Simulation summary

Formula  System  Theory  Remark  Result
gaseous SnCl2(SMe2)  name: dichloro(dimethyl sulfide)tin  ωB97M-V without VV10//ωB97X-D3(BJ)  -  dipole moment 4.96 D
amorphous Al2O3 with 7.2 OH per nm²  reaction O-H* + InMe3 → O-InMe2* + CH4 (InMe3 = trimethylindium), 1.11 nm² cell, gas at 10 Pa  transition-state theory on optB88-vdW//r2SCAN+rVV10  r2SCAN+rVV10 missed its lab check on sticking probabilities; includes a surface proton's move; one patch of a glass that a learned potential made; the slab has a lower form; with estimated vibrations  log10 of the net rate per site in s⁻¹, ignoring competing reactions (150 °C) 4.3; log10 of the net rate per site in s⁻¹, ignoring competing reactions (250 °C) 4.3; log10 of the net rate per site in s⁻¹, ignoring competing reactions (350 °C) 4.2; log10 of the net rate per site in s⁻¹, ignoring competing reactions (450 °C) 4.2